We ran HSE06 hybrid DFT on SrPdRuO6 (space group P312) and found that its calculated lowest direct bandgap is 0.81 eV.